Computed values

[DFT (r2SCAN)] Ga2 N3 Zr5 in R-3m: theoretical density = 6.94 g cm⁻³, E_compound − E_competing phases = 66 meV/atom, atomization energy per atom = 6.25 eV/atom, density of states at the Fermi energy = 0.33 per eV per atom
[DFT (r2SCAN)] Mo7 O32 Te1 Zr4(110) surface in P1: E_surf = 0.7 J/m²
[r²SCAN+rVV10] Cd1 Hg4 Se4 Te1(116) surface in I-4m2: E_surf = 0.3 J/m²
[DFT (r2SCAN)] B1 Ni5 Si1(112) surface in P4/mmm: E_vac − E_F = 4.9 eV
[DFT (r2SCAN)] La3AuN in Pnma, (121) surface: E_surf = 0.9 J/m²
[the study of doping limits (r²SCAN, against HSE06's band edges)] aluminum antimonate in Cmmm: E_C − E_F at the n-type doping limit = 0.26 eV, Fermi-level limit for hole doping, measured upward from the top of the valence band = 1.48 eV
[r²SCAN+rVV10] Al15 As4 Ni1 Sb12 in R3m: V/N = 27 A^3/atom
[DFT (r2SCAN)] Ba2 La3 Si7 in Cmcm: E_form = -0.6 eV/atom
[DFT (PBEsol)] Bi1 O4 Sc1 in P2/c: magnetic moment = 0.0 μB/atom
[DFT (r2SCAN)] Be3 O4 Sr1(10-13) surface in P-62c: E_surf = 1.4 J/m²
[DFT (r2SCAN)] Cr1 Hf48 Mg15 N16 in Fmm2 (remark: the magnetic order is undecided): magnetic moment = 0.0 μB/atom
[revTPSS] Fe21Al2B6 in Fm-3m (remark: the magnetic order is undecided): largest site-resolved magnetic moment = 2.60 μ_B, magnetization = 1.70 T, unsigned degree of spin polarisation at E_F = 25 %
[DFT (r2SCAN)] As1 Be1 P1 Si1 in Cc: bulk elastic modulus = 92 GPa
[RPBE] Fe1 Mn1 Si2(100) surface in P21: DFT-RPBE adsorption energy E_ads of H = -0.12 eV, DFT-RPBE adsorption energy E_ads of Cl = -0.92 eV, RPBE adsorption energy difference E_ads(H) − E_ads(Cl) = 0.81 eV
[hybrid DFT (HSE06)] O5 Sr1 Zr2 in Pnma: calculated minimum vertical gap between the valence and conduction bands = 5.75 eV, theoretical density = 4.88 g cm⁻³, E_compound − E_competing phases = 81 meV/atom
[r²SCAN, against HSE06's band edges] wurtzite AlN in P63mc, Mg on Al's site: E_A − E_V = 1.00 eV, energy separation between the deepest defect level and the nearest band edge = 1.00 eV, defect emission peak energy = 3.95 eV, classical energy barrier to non-radiative capture at the defect = 5.95 eV
[r²SCAN+rVV10] rhombohedral potassium niobate: theoretical density = 4.65 g cm⁻³, E_compound − E_competing phases = -90 meV/atom, atomization energy per atom = 6.08 eV/atom; vs lab value: KNbO3 (Amm2): density 4.59 g/cm³ (298 K)
[r²SCAN+rVV10] Ge2 Nb1 Th1(010) surface in Pnma: E_surf = 1.5 J/m²
[DFT (r2SCAN)] Co2GaAl in P4/mmm, (110) surface: hydrogen adsorption energy calculated with the r²SCAN functional = -0.69 eV, oxygen adsorption energy calculated with the r²SCAN functional = -0.66 eV, E_ads(H) − E_ads(O) (r2SCAN) = -0.03 eV
[DFT (r2SCAN)] ZnSc2S4 thiospinel(100) surface: E_vac − E_VBM = 6.2 eV
[r²SCAN+rVV10] Ag2 Hg1 Pb1 S2 Se2(40-1) surface in C2 (remark: perhaps lowered by a distortion): E_surf = 0.4 J/m²
[DFT (r2SCAN)] C3 Ti2 W2 in C2/m: bulk elastic modulus = 262 GPa
[r²SCAN+rVV10] Sc1 Sn3 in Pm-3m: E_form = -0.3 eV/atom
[DFT (r2SCAN)] Co5 Ga1 Tc6 in Pmma: E_form = 0.0 eV/atom